First-principles data

InScBi2Sr4O12 [#2]; hybrid DFT (HSE06); calculated Eg 2.95 eV